First-principles data

Task: estimate the PBEsol result for Te replacing Si (TeSi) (site 1 of 2) in SiO2 (silica) (P2_12_12_1) (1-in-8 replacement) (remark: doubtful: it relaxed to a cell whose proportions differ from the given one's by over 8%).
Answer: substitution energy E_sub 6.80 eV

Task: estimate the r2SCAN result for Ti replacing Y (TiY) in YCu2Zn3 (P6/mmm) (1-in-6 replacement).
Answer: substitution energy E_sub 1.71 eV

Task: estimate the PET-OMat-S+D3(BJ) (machine-learned potential) result for S replacing Se (SSe) (site 2 of 4) in ordered In0.5Ga0.5Se (P-6m2) (1-in-24 replacement).
Answer: substitution energy E_sub -0.19 eV

Q: What does r2SCAN give for Cu substituting for Ge in A15 Mo3Ge (Pm-3n) (1 in 8) (remark: doubtful)?
A: The substitution energy E_sub is 0.74 eV.